First-principles data

Task: estimate the r2SCAN result for tetragonal Pd4AgHg3 in P4/mmm.
Answer: B0 133 GPa

Q: What does r2SCAN give for monoclinic Nd2MgHfO6 in P21/c?
A: The B0 is 159 GPa.

Q: What does r2SCAN give for Ba2Pt2In in C2/c?
A: The B0 is 58 GPa.

Q: What does r2SCAN give for Li3TaTe4 in I-43m?
A: The B0 is 28 GPa.